monoclinic C₁₁H₁₃NO (P2₁, no. 4)
functional: r2SCAN+rVV10
hole effective mass along [010]: 3.8 m_0
hole mass 5° off the a-axis: 15 m_0

orthorhombic CaYPtCu (Amm2, no. 38)
functional: r²SCAN
Fermi-level density of states: 0.69 per eV per atom

cubic Co₂HfAl (Fm3̄m, no. 225)
functional: r²SCAN
theoretical Eg^SOC: 0.00 eV

monoclinic PdHBr₄ (C2/c, no. 15)
functional: r2SCAN+rVV10
Drude plasma frequency: 0.98 eV
Fermi-surface rms average of vF: 1.93 ×10⁵ m/s
ρ0 × λ: 104 ×10⁻¹⁶ Ω m²
minimum plasma frequency: 0.82 eV
ωp,max: 1.18 eV
ρ × λ (best axis): 84.9 ×10⁻¹⁶ Ω m²